With r²SCAN, we obtain for orthorhombic Sr4AgCu3 (Pmm2, no. 25) a mean density of states in a window of roughly ±0.2 eV centred on EF of 0.540 states/eV per atom.
Calculations on hexagonal CaAuAs (P-62m, no. 189) with mBEEF (remark: doubtful) yield a mean density of states in a window of roughly ±0.2 eV centred on EF of 0.115 states/eV per atom.
Calculations on rhombohedral V2Se3 (R-3, no. 148) with r²SCAN yield a mean density of states in a window of roughly ±0.2 eV centred on EF of 0.804 states/eV per atom, a spin polarization ratio near the Fermi energy of 76.91 % and a highest spin magnetic moment among all atomic sites of 2.018 μ_B.
With OFR2, we obtain for MnP-type PdSi (Pnma) (at 3 GPa) a mean density of states in a window of roughly ±0.2 eV centred on EF of 0.235 states/eV per atom.
With r²SCAN, we obtain for hexagonal V4AuAlB2 (P-6m2, no. 187) a mean density of states in a window of roughly ±0.2 eV centred on EF of 0.432 states/eV per atom, a Hill-averaged shear modulus GH of 96.74 GPa, an aggregate Young's modulus Y (VRH) of 244.9 GPa, an elastic tensor component C11 of 298.6 GPa, an elastic tensor component C12 of 107.6 GPa and an elastic tensor component C13 of 111.3 GPa.
Calculations on rhombohedral Pt5Ag3 (R-3m, no. 166) with HSE (remark: doubtful) yield a mean density of states in a window of roughly ±0.2 eV centred on EF of 0.386 states/eV per atom.
With HSE, we obtain for cubic IrAg7 (Fm-3m, no. 225) a mean density of states in a window of roughly ±0.2 eV centred on EF of 0.314 states/eV per atom.
Calculations on zinc-blende iridium mononitride with GGA-PBEsol yield a mean density of states in a window of roughly ±0.2 eV centred on EF of 0.597 states/eV per atom and an average vF of 5.745 10⁵ m/s.
With optB86b-vdW, we obtain for orthorhombic Ru2Sn3Pb (Fmm2, no. 42) a mean density of states in a window of roughly ±0.2 eV centred on EF of 0.741 states/eV per atom.
With WC, we obtain for orthorhombic BaMn2NP (Cmcm, no. 63) (remark: not the ground state) a mean density of states in a window of roughly ±0.2 eV centred on EF of 0.737 states/eV per atom, a spin polarization ratio near the Fermi energy of -22.39 % and a highest spin magnetic moment among all atomic sites of 1.198 μ_B.
With r²SCAN, we obtain for rhombohedral CaPb2 (R-3m, no. 166) a mean density of states in a window of roughly ±0.2 eV centred on EF of 0.168 states/eV per atom, an average vF of 4.663 10⁵ m/s, a Hill-averaged shear modulus GH of 21.20 GPa, an aggregate Young's modulus Y (VRH) of 52.50 GPa, an elastic tensor component C11 of 57.54 GPa and an elastic tensor component C12 of 19.18 GPa.
With SOGGA, we obtain for Ru6CoNi3 (P4mm) a mean density of states in a window of roughly ±0.2 eV centred on EF of 1.313 states/eV per atom, a spin polarization ratio near the Fermi energy of -7.20 % and a highest spin magnetic moment among all atomic sites of 0.899 μ_B.
With GGA-PBEsol, we obtain for hexagonal NdAuAl (P-62m, no. 189) (using the NdCuAl cell parameters) (remark: doubtful) a mean density of states in a window of roughly ±0.2 eV centred on EF of 1.860 states/eV per atom.
With vdW-DF3-opt2, we obtain for In3S (Imm2) a mean density of states in a window of roughly ±0.2 eV centred on EF of 0.251 states/eV per atom and an average vF of 8.068 10⁵ m/s.
With rev-vdW-DF2, we obtain for 1T-hafnium(IV) telluride a mean density of states in a window of roughly ±0.2 eV centred on EF of 0.291 states/eV per atom and an average vF of 4.507 10⁵ m/s.
Calculations on SrMg2Au2Si2 (R-3m) with optB88-vdW yield a mean density of states in a window of roughly ±0.2 eV centred on EF of 0.215 states/eV per atom.
With GGA-PBEsol, we obtain for rhombohedral Sc2InS (R-3m, no. 166) a mean density of states in a window of roughly ±0.2 eV centred on EF of 0.485 states/eV per atom and an average vF of 4.289 10⁵ m/s.
Calculations on monoclinic MnRh2Ni6 (C2/m, no. 12) with TM yield a mean density of states in a window of roughly ±0.2 eV centred on EF of 1.306 states/eV per atom, a spin polarization ratio near the Fermi energy of -11.80 % and a highest spin magnetic moment among all atomic sites of 2.925 μ_B.
With HSE, we obtain for tetragonal Cu5Zn4Pb (P4/mmm, no. 123) a mean density of states in a window of roughly ±0.2 eV centred on EF of 0.235 states/eV per atom.
With MS0, we obtain for monoclinic BiTaSe4 (C2/m, no. 12) a mean density of states in a window of roughly ±0.2 eV centred on EF of 0.141 states/eV per atom.
Calculations on ZrPdCuIn (F-43m) with LDA (VWN) yield a mean density of states in a window of roughly ±0.2 eV centred on EF of 0.406 states/eV per atom and an average vF of 4.630 10⁵ m/s.
Calculations on cubic Fe7InN2 (Fm-3m, no. 225) (+1.5% (001) biaxial strain) with GGA-PBEsol yield a mean density of states in a window of roughly ±0.2 eV centred on EF of 1.252 states/eV per atom, a spin polarization ratio near the Fermi energy of -36.81 %, a highest spin magnetic moment among all atomic sites of 3.011 μ_B, an energy relative to the unstrained structure of 3.877 meV/atom and a mean biaxial stress (tension positive) of 3.989 GPa.
Calculations on monoclinic SbP5 (Cm, no. 8) (-1.5% (001) biaxial strain) with r2SCAN+D3(BJ) yield a mean density of states in a window of roughly ±0.2 eV centred on EF of 0.076 states/eV per atom, an energy relative to the unstrained structure of 3.788 meV/atom and a mean biaxial stress (tension positive) of -1.933 GPa.
With HLE17, we obtain for orthorhombic Mg2Ge3 (Pnnm, no. 58) a mean density of states in a window of roughly ±0.2 eV centred on EF of 0.318 states/eV per atom.
Calculations on monoclinic La3Au2Ga2 (C2/m, no. 12) with HSE yield a mean density of states in a window of roughly ±0.2 eV centred on EF of 0.554 states/eV per atom.
Calculations on B2 TiRu (Pm-3m, no. 221) (under uniaxial strain of -1.5% in the [111] direction) with GGA-PBEsol yield a mean density of states in a window of roughly ±0.2 eV centred on EF of 0.253 states/eV per atom, an average vF of 7.376 10⁵ m/s, an energy relative to the unstrained structure of 2.673 meV/atom and a σ_uniaxial (tensile > 0) of -3.832 GPa.
With r²SCAN, we obtain for monoclinic Ca3Ga4Si2 (C2/m, no. 12) (under uniaxial strain of +1% in the [100] direction) a mean density of states in a window of roughly ±0.2 eV centred on EF of 0.265 states/eV per atom, an energy relative to the unstrained structure of 0.506 meV/atom and a σ_uniaxial (tensile > 0) of 0.854 GPa.
Calculations on tetragonal La2Ni3MnSi4 (P-4m2, no. 115) with HSE yield a mean density of states in a window of roughly ±0.2 eV centred on EF of 0.388 states/eV per atom, a spin polarization ratio near the Fermi energy of 1.09 % and a highest spin magnetic moment among all atomic sites of 4.078 μ_B.
With r²SCAN, we obtain for Ag2Cu3Al5 (Cm) (-2.4% biaxial strain in the (100) plane) a mean density of states in a window of roughly ±0.2 eV centred on EF of 0.217 states/eV per atom and a mean biaxial stress (tension positive) of -5.434 GPa.
With HSE, we obtain for orthorhombic In3As2Sb (Immm, no. 71) (+1% (001) biaxial strain) a mean density of states in a window of roughly ±0.2 eV centred on EF of 0.488 states/eV per atom, an energy relative to the unstrained structure of 1.539 meV/atom and a mean biaxial stress (tension positive) of 0.887 GPa.
With WC, we obtain for Cs2LaRuO6 (Fm-3m) a mean density of states in a window of roughly ±0.2 eV centred on EF of 0.541 states/eV per atom.
Calculations on cubic TaNi7 (Fm-3m, no. 225) (under uniaxial strain of +3% in the [110] direction) with r2SCAN-L yield a mean density of states in a window of roughly ±0.2 eV centred on EF of 1.037 states/eV per atom, a spin polarization ratio near the Fermi energy of -53.33 % and a highest spin magnetic moment among all atomic sites of 0.798 μ_B.